Computed values

AuNiP [P4/nmm] was studied in HSE06, where its calculated energy gap equals 0.0 eV.
α-PbO2-type SnO2 [Pbcn] was studied in r2SCAN (remark: without LO-TO splitting), where its top zone-centre optical mode equals 744 cm-1. When SnO2 (rutile, P42/mnm) is measured, the highest zone-centre phonon is 776 cm⁻¹ (single crystal, B2g, Raman).